Sr2CrRuO6 [R-3] was studied in r²SCAN+U, where its calculated least direct gap equals 1.15 eV. lithium molybdenum technetium oxide (Li9MoTc7O32) [Cm, monoclinic] was studied in r2SCAN, where its net moment equals 0.0 μB per atom. gadolinium aluminum germanide (Gd2AlGe2) [C2/c, monoclinic] was studied in r2SCAN, where its energy of formation equals -0.8 eV per atom. Ca3SmMgCu [F-43m] was studied in r2SCAN, where its density equals 3.17 g/cm³. Within r²SCAN+U, potassium cobalt oxide (KCoO2) [Pca21, orthorhombic] is found to have a net moment of 0.0 μB per atom. B2 MgRh was studied in r2SCAN, where its energy of formation equals -0.5 eV per atom. Y2Fe3S6 [C2/m] was studied in r2SCAN, where its energy of formation equals -1.3 eV per atom. Within HSE06, K2H4Si3B2O12 [Fdd2, orthorhombic] is found to have a calculated least direct gap of 7.49 eV.